Computed values

## B3 beryllium sulfide
G₀W₀@r2SCAN results
calculated smallest direct gap from G0W0 with spin-orbit coupling: 7.63 eV
calculated Eg,dir − Eg (G0W0+SOC): 2.75 eV

## monoclinic Sr3Ga2As4 (C2/c)
G₀W₀@r2SCAN (with r2SCAN's spin-orbit coupling added) results
calculated smallest direct gap from G0W0 with spin-orbit coupling: 1.70 eV
calculated Eg,dir − Eg (G0W0+SOC): 0.10 eV

## ZnAlAsSe (Pmm2)
G₀W₀@r2SCAN (with r2SCAN's spin-orbit coupling added) results
calculated smallest direct gap from G0W0 with spin-orbit coupling: 2.27 eV
calculated Eg,dir − Eg (G0W0+SOC): 0.00 eV

## monoclinic LiSiF5 (C2/c)
G₀W₀@r2SCAN results
calculated smallest direct gap from G0W0 with spin-orbit coupling: 13.56 eV
calculated Eg,dir − Eg (G0W0+SOC): 0.00 eV

## orthorhombic AlTaO4 (aluminum tantalate) (Pbcn)
G₀W₀@r2SCAN (with r2SCAN's spin-orbit coupling added) results
calculated smallest direct gap from G0W0 with spin-orbit coupling: 5.64 eV
calculated Eg,dir − Eg (G0W0+SOC): 0.13 eV

## trigonal CaAg2Te2 (P-3m1)
G₀W₀@r2SCAN (with r2SCAN's spin-orbit coupling added) results
calculated smallest direct gap from G0W0 with spin-orbit coupling: 1.78 eV
calculated Eg,dir − Eg (G0W0+SOC): 0.00 eV

## Mg2CdS3 (Fdd2)
G₀W₀@r2SCAN (with r2SCAN's spin-orbit coupling added) results
calculated smallest direct gap from G0W0 with spin-orbit coupling: 4.23 eV
calculated Eg,dir − Eg (G0W0+SOC): 0.00 eV

## C40 chromium disilicide (P6222)
G₀W₀@r2SCAN results
calculated smallest direct gap from G0W0 with spin-orbit coupling: 0.75 eV
calculated Eg,dir − Eg (G0W0+SOC): 0.22 eV